Computed values

| crystal | space group | theory | compression modulus [GPa] |
|---|---|---|---|
| Mn₄FeNi₅ | C2/m | MACE-MPA-0 (machine-learned potential) | 153 |
| SrAuAg | Pnma | PBEsol | 61 |
| Ir₅RhSn₈ | P1 | SevenNet-0 (machine-learned potential) | 121 |
| Cu₂Ga₄P₂Se₃S | C2 | PBEsol | 78 |